- thallium arsenic selenide in #160, +2.25% strain applied along the [1-100] axis: DFT (PBEsol) lowest optical phonon frequency at Γ (imaginary shown as negative) 20.25 1/cm
- Co2PdPt4 in #107: EAM (force field) lowest optical phonon frequency at Γ (imaginary shown as negative) 53.92 1/cm
- inverse perovskite strontium lithium hydride in #221: DFT (PBEsol) lowest optical phonon frequency at Γ (imaginary shown as negative) 297.2 1/cm, orientationally averaged electronic relative permittivity εr,∞ 4.989, isotropically averaged refractive index n(λ → ∞) 2.234, double refraction (ne − no) 0.000
- sodium niobate in #221, under 4 GPa: DFT (r2SCAN) lowest optical phonon frequency at Γ (imaginary shown as negative) -169.9 1/cm
- Au3Cu3Sn2 in #47: DFT (r2SCAN) lowest optical phonon frequency at Γ (imaginary shown as negative) 28.14 1/cm
- KMgAsO4 in #82: DFT (r2SCAN) lowest optical phonon frequency at Γ (imaginary shown as negative) 83.53 1/cm
- MnCoNi6 in #25: MEAM (force field) lowest optical phonon frequency at Γ (imaginary shown as negative) 150.7 1/cm
- HfIr5In4 in #123: PET-OMat-S (machine-learned potential) lowest optical phonon frequency at Γ (imaginary shown as negative) 36.21 1/cm
- BaTa7O9 in P4/mmm: PET-OMAD-S (machine-learned potential) lowest optical phonon frequency at Γ (imaginary shown as negative) 69.53 1/cm
- Cs2MgSnTe4 in #121: DFT (r2SCAN) lowest optical phonon frequency at Γ (imaginary shown as negative) 41.93 1/cm
- KBa2O6Br in #148: GAM lowest optical phonon frequency at Γ (imaginary shown as negative) 45.41 1/cm, optical reflectivity at a wavelength of 589 nm 13.16 %, RI at 589 nm 2.137, k (589 nm) 0.044, RI at 193 nm 2.462, k (193 nm) 0.547
- Ba2Mg3Sb2O2 in I4/mmm: PET-OMat-S (machine-learned potential) lowest optical phonon frequency at Γ (imaginary shown as negative) 66.01 1/cm